DFT results

Formula	Symmetry	Theory	Formation enthalpy [eV atom⁻¹]
FeCo6Pt	C2/m	r²SCAN	-0.02